First-principles data

When the Ta–Ga complex (Ta_Hf–Ga_Hf) in ordered Hf0.5Zr0.5O2 [Pc] (polar orthorhombic phase, Hf and Zr in alternate (001) planes, charge +1, spin 1/2, about C1 symmetry, nucleus: Ta with 7 O at 1.92 to 2.27 Å, part of the defect, 4.22 Å from the atom with the most spin) is calculated with DFT-HSE06 (remark: transition-metal guests' couplings missed their lab check; a lower, rearranged state exists; the PAW potential made test molecules' isotropic parts too large; the isotropic part lacks core polarization; in a test radical the isotropic part was over 25% off the all-electron value), the isotropic ¹⁸¹Ta hyperfine coupling a is 0.13 MHz. We ran PBEsol on HSE06 geometries on the Ta–Sc complex (Ta_Zr–Sc_Zr) in monoclinic ZrO2 [P21/c] (charge -1, spin 1/2, about C1 symmetry, nucleus: Ta with 7 O at 2.02 to 2.24 Å, part of the defect and with the most spin) (remark: transition-metal guests' couplings missed their lab check; much of the isotropic part may be the PAW potential's error; the PAW potential made test molecules' isotropic parts too large; the orbital term is left out, and may be large; the isotropic part lacks core polarization) and found that its isotropic ¹⁸¹Ta hyperfine coupling a is -217 MHz. When a substitutional Ta impurity (Ta_Ge) in Ge (at the measured lattice, charge -1, spin 1, about Td symmetry, nucleus: Ta with 4 Ge at 2.52 Å, part of the defect and with the most spin) is calculated with DD-PBE0 on HSE06 geometries (remark: transition-metal guests' couplings missed their lab check; much of the isotropic part may be the PAW potential's error; the PAW potential made test molecules' isotropic parts too large; the orbital term is left out, and may be large; the isotropic part lacks core polarization), the isotropic ¹⁸¹Ta hyperfine coupling a is -121 MHz. We ran PBEsol on HSE06 geometries on the Ta–Mg complex (Ta_Hf–Mg_Hf) in baddeleyite-type HfO2 (charge 0, spin 1/2, about C1 symmetry, nucleus: Ta with 7 O at 1.88 to 2.27 Å, part of the defect, 3.72 Å from the atom with the most spin) (remark: transition-metal guests' couplings missed their lab check; this charge is never the stable one; the PAW potential made test molecules' isotropic parts too large; the isotropic part lacks core polarization) and found that its isotropic ¹⁸¹Ta hyperfine coupling a is -3.58 MHz.